DFT results

We ran r2SCAN meta-GGA on Ni3Sn2As2 (space group R-3m) and found that its number of electrons in occupied 3d states per Ni atom is 8.9, its occupied Ni 3d band center relative to the Fermi level is -2.23 eV, its number of electrons in occupied 5s states per Sn atom is 1.6, its occupied Sn 5s band center relative to the Fermi level is -7.44 eV, its number of electrons in occupied 5p states per Sn atom is 2.5 and its occupied Sn 5p band center relative to the Fermi level is -3.96 eV. We ran r2SCAN + spin-orbit coupling on Cs2KBO3 (space group C2) and found that its valence-band spin splitting is 0.00 meV and its spin splitting Δ_CB is 0.00 meV. We ran r2SCAN meta-GGA on CaPdZn2 (space group Pnma) and found that its ε″ (interband, 3 eV) is 7.6 and its ε″ (interband, 5 eV) is 4.6. When PbGd2I2 (space group P-3m1) is calculated with r2SCAN+rVV10, the average Bader charge of Pb is -1.85 e, the average Bader charge of Gd is 1.63 e and the average Bader charge of I is -0.71 e. We ran r2SCAN+rVV10 on C16H18Se2 (space group P-1) and found that its number of electrons in occupied 2p states per C atom is 3.1, its number of electrons in occupied 1s states per H atom is 0.7, its H 1s-band center vs. VBM (occupied states) is -5.51 eV, its number of electrons in occupied 4p states per Se atom is 4.1 and its Se 4p-band center vs. VBM (occupied states) is -2.13 eV. When Li2Mg2PdCuSn2 (space group P-4m2) is calculated with r2SCAN meta-GGA, the number of electrons in occupied 4d states per Pd atom is 9.5, the occupied Pd 4d band center relative to the Fermi level is -3.58 eV, the number of electrons in occupied 3d states per Cu atom is 9.8, the occupied Cu 3d band center relative to the Fermi level is -3.50 eV, the number of electrons in occupied 5s states per Sn atom is 1.5 and the occupied Sn 5s band center relative to the Fermi level is -8.00 eV. When SrGaSi (space group P63/mmc) is calculated with r2SCAN meta-GGA, the partial DOS of Sr 4d states at E_F per eV and Sr atom is 0.52, the partial DOS of Ga 4s states at E_F per eV and Ga atom is 0.025, the partial DOS of Ga 4p states at E_F per eV and Ga atom is 0.24 and the partial DOS of Si 3p states at E_F per eV and Si atom is 0.16. We ran r2SCAN meta-GGA on ordered Sr0.5Ca0.5PdSn2 (space group Amm2) and found that its main component V_zz of the EFG tensor at Sr is -3.27 ×10²¹ V/m², its Sr quadrupolar asymmetry parameter η_Q is 0.90, its absolute value of the nuclear quadrupole coupling constant of strontium is 24.1 MHz, its Sr NQR frequency ν_NQR (highest line) is 3.74 MHz, its main component V_zz of the EFG tensor at Ca is -1.29 ×10²¹ V/m² and its Ca quadrupolar asymmetry parameter η_Q is 0.66. When gallium vanadate (GaVO4) (space group I-4) is calculated with r2SCAN shifted to the HSE06 gap, the E_onset (direct absorption, α = 1/μm) is 5.27 eV, the theoretical absorption onset relative to the band gap is 0.26 eV, the E_onset (direct absorption, α = 10/μm) is 5.32 eV, the linear absorption coefficient (direct transitions, 589 nm) is 0.00 per μm and the ideal PCE at 0.5 μm absorber thickness (direct transitions only) is 0.0 %. When orthorhombic silicon diarsenide is calculated with r2SCAN+rVV10, the bulk modulus B_0 is 26 GPa. We ran r2SCAN+rVV10 on SrTeSe2 (space group Pm) and found that its average Bader charge of Sr is 1.51 e, its average Bader charge of Te is 0.28 e and its average Bader charge of Se is -0.90 e. When MnNi2Cu (space group I4/mmm) is calculated with r2SCAN meta-GGA, the total magnetic moment per atom is 1.13 μ_B/atom. When Zr5NbC6 (space group C2/m) is calculated with r2SCAN meta-GGA, the plasma frequency ω_p is 4.34 eV, the Fermi-surface rms average of v_F is 7.14 ×10⁵ m/s, the ρλ is 18.9 ×10⁻¹⁶ Ω m², the lowest Drude plasma frequency is 4.24 eV, the max. plasma freq. is 4.47 eV and the resistivity scaling figure of merit ρλ for the best axis is 18.0 ×10⁻¹⁶ Ω m². When Tl4YAc3S8 (space group R-3m) is calculated with r2SCAN+rVV10, the closest Y–S contact distance is 2.81 Å, the closest Ac–S contact distance is 2.96 Å and the closest Tl–S contact distance is 3.24 Å. When SrIrAl4Si2 (space group P4/mmm) is calculated with r2SCAN meta-GGA, the smallest silicon–silicon separation d_min is 2.40 Å, the closest Ir–Al contact distance is 2.52 Å and the closest Sr–Si contact distance is 3.21 Å. When Ca3Rh2 (space group R-3) is calculated with r2SCAN meta-GGA, the average Bader charge of Ca is 1.24 e and the average Bader charge of Rh is -1.87 e. We ran r2SCAN meta-GGA on ZrPd6Si4 (space group P-6m2) and found that its mean interband ε″ (800–2500 nm) is 31. We ran r2SCAN+rVV10 on NH4W(N2H5)S4 (space group Pnma) and found that its main component V_zz of the EFG tensor at W is -3.23 ×10²¹ V/m² and its W quadrupolar asymmetry parameter η_Q is 0.04. When LaNiPdAl5 (space group Imm2) is calculated with r2SCAN meta-GGA, the density of states at the Fermi energy is 0.30 per eV per atom. When lithium azide (LiN3) (space group C2/m) is calculated with HSE06 hybrid DFT, the theoretical smallest direct gap is 5.52 eV and the theoretical energy gap including spin-orbit interaction is 5.02 eV. We ran r2SCAN meta-GGA on lanthanum fluoride selenide (LaSeF) (space group P-6m2) and found that its ratio of bulk modulus to shear modulus is 2.01, its longitudinal speed of sound is 4.82 km s⁻¹, its speed of sound (transverse waves) is 2.64 km s⁻¹, its Debye-averaged speed of sound is 2.94 km s⁻¹, its Debye temperature T_D is 315 K and its glass limit of κ_lat is 0.73 W m-1 K-1. When C14H17NO3S (space group P21) is calculated with r2SCAN+rVV10, the heat of formation is -0.25 eV/atom. When Ca5Al2As6 (space group Pbam) is calculated with r2SCAN meta-GGA, the electron effective mass m_n* (density of states) is 0.76 m₀, the effective density of states for electrons at T = 300 K is 1.7e+19 per cm³, the energy difference between the first and second conduction bands is 0.00 eV, the m_h* is 0.56 m₀, the valence-band density-of-states effective mass is 2.4 m₀ and the valence-band effective DOS at 300 K is 9.1e+19 per cm³. When Y3AuGa3 (space group C2/m) is calculated with r2SCAN meta-GGA (remark: metallic, and in good metals electrons carry most of the heat), the ratio of bulk modulus to shear modulus is 1.61, the longitudinal speed of sound is 4.59 km s⁻¹, the speed of sound (transverse waves) is 2.68 km s⁻¹, the Debye-averaged speed of sound is 2.97 km s⁻¹, the Debye temperature T_D is 313 K and the glass limit of κ_lat is 0.70 W m-1 K-1. When Y3AlS6 (space group Cmc21) is calculated with r2SCAN shifted to the HSE06 gap, the n_a(589 nm) is 2.50, the refractive index n_b at 589 nm is 2.44 and the refractive index for 589 nm light polarised parallel to the c-axis is 2.48. We ran r2SCAN meta-GGA on ordered Ba0.5Ca0.5CO3 (space group C2/c) and found that its closest C–O contact distance is 1.28 Å, its closest Ca–O contact distance is 2.34 Å and its closest Ba–O contact distance is 2.72 Å. When (H3O)BF4 (space group P-1) is calculated with r2SCAN+rVV10, the electron effective mass m_n* (density of states) is 0.61 m₀, the effective density of states for electrons at T = 300 K is 1.2e+19 per cm³, the energy difference between the first and second conduction bands is 2.97 eV, the m_h* is 14 m₀, the valence-band density-of-states effective mass is 18 m₀ and the valence-band effective DOS at 300 K is 2e+21 per cm³. When RhPtCu2 (space group R-3m) is calculated with r2SCAN meta-GGA, the N(E_F) with SOC is 0.89 per eV per atom and the cohesion energy calculated with SO coupling is 4.60 eV/atom. We ran r2SCAN+rVV10 on Ba2BiTe (space group Cmcm) and found that its heat of formation is -1.52 eV/atom. When Au2SeBr6 (space group C2/c) is calculated with r2SCAN+rVV10, the volume is 29.8 Å³ per atom. When LiBa4Pu3O12 (space group C2/m) is calculated with r2SCAN+U, the total magnetic moment per atom is 0.15 μ_B/atom. We ran r2SCAN meta-GGA on Co4Ni7Cu (space group P-3m1) and found that its number of electrons in occupied 3d states per Co atom is 7.7, its occupied Co 3d band center relative to the Fermi level is -2.98 eV, its number of electrons in occupied 3d states per Ni atom is 8.8, its occupied Ni 3d band center relative to the Fermi level is -2.37 eV, its number of electrons in occupied 3d states per Cu atom is 9.8 and its occupied Cu 3d band center relative to the Fermi level is -3.15 eV.